1. In2PSb in R-3m, (11-20) surface, 6.0 Å film: PBE+D4 (remark: doubtful: it includes the strain energy of another functional's geometry) specific surface energy 0.8 J/m^2